Calculated properties

We ran r²SCAN on BaSrAg4Pd2 (Amm2) (1 + 1 superlattice) and found that its crystallographic density Dx is 7.738 g/cm^3, its mean nearest-neighbour distance is 2.826 Å, its lattice constant a is 7.748 Å, its b is 4.539 Å, its unit-cell parameter c is 10.61 Å and its mean nearest-neighbour (NN) distance of barium for a coordination number of 13 is 3.404 Å.